Calculated properties

Compound & Space group & Functional & Remark & Result & expt. \\
\hline
D1a Cu$_{4}$Ti & - & r2SCAN & - & crystallographic density D$_{x}$ 8.15 g/cm³; signed distance to the hull of all other phases (positive above) 7 meV atom⁻¹; cohesive energy (E$_{coh}$) 4.14 eV/atom; N(E$_{F}$) 0.42 per eV per atom & - \\
Ga$_{3}$P$_{2}$Si$_{5}$ & Pmm2 & PBEsol, quasi-harmonic to first order & - & orientationally averaged linear TEC α at T = 300 K (GGA-PBEsol) 3.5 ppm/°C; mean linear CTE (300–1000 K, PBEsol) 4.4 ppm/°C; mode-averaged Grüneisen parameter at 300 K calculated with the PBEsol functional 0.49; thermal pressure coefficient αK_T at 300 K (PBEsol) 0.84 MPa/K & - \\
La$_{4}$Lu & R-3m & r2SCAN+rVV10 & - & total magnetic moment per atom 0.00 μB per atom & - \\
Rb3BiS4 & R3c & r2SCAN & - & calculated min. direct gap 1.60 eV & - \\
AgCdLaP$_{2}$ & P3m1 & HSE06 with spin-orbit coupling & - & calculated bandgap 1.13 eV & - \\
InLiMo$_{3}$O$_{8}$ & P3m1 & r2SCAN+U & - & bulk modulus 191 GPa & - \\
Ca$_{3}$Ga$_{7}$Zn$_{4}$ & Immm & PBEsol, at 300 K with vibrations & - & mean atomic volume at T = 300 K from the PBEsol functional with lattice vibrations 18.81 Å³ per atom & - \\
FeH$_{6}$Zn$_{2}$ & Fm-3m & r2SCAN & - & mean atomic volume 6.7 Å³ per atom & - \\
AgCl$_{4}$Eu & I4$_{1}$/a & r2SCAN+rVV10 & - & calculated bandgap 0.00 eV & - \\
CrB-type BNi & - & r2SCAN+rVV10 & - & total magnetic moment per atom 0.00 μB per atom & - \\
Ca3In2N3 & I4/mmm & r2SCAN+rVV10 & the magnetic order is undecided & largest site-resolved magnetic moment 0.46 μ_B; saturation magnetization 0.04 T; absolute DOS spin polarization at E$_{F}$ 59 %; E(lowest non-FM order) − E(FM) -0.1 meV per magnetic atom & - \\
Ca3Bi2Ge3O12 & Ia-3d & r2SCAN & - & crystallographic density D$_{x}$ 5.76 g/cm³; signed distance to the hull of all other phases (positive above) 35 meV atom⁻¹; cohesive energy (E$_{coh}$) 5.03 eV/atom & - \\
GeHfTe$_{4}$ & C2/m & r2SCAN+rVV10 & - & crystallographic density D$_{x}$ 6.39 g/cm³; signed distance to the hull of all other phases (positive above) 84 meV atom⁻¹; cohesive energy (E$_{coh}$) 3.91 eV/atom & GeHfTe4 (orthorhombic, Cmc21): density = 7.35 g/cm³ (113 K, X-ray density) \\
CsF$_{4}$SeTa & Ama2 & evGW0 & - & calculated bandgap 3.86 eV & - \\
CuRbSe & Cmcm & r2SCAN+rVV10 & - & calculated bandgap 1.92 eV & - \\
CaWO4 & P2/c & r2SCAN+rVV10 & - & crystallographic density D$_{x}$ 6.40 g/cm³; signed distance to the hull of all other phases (positive above) 29 meV atom⁻¹; cohesive energy (E$_{coh}$) 6.55 eV/atom & CaWO4 (tetragonal, I41/a): density = 6.12 g/cm³ (293 K, X-ray density) \\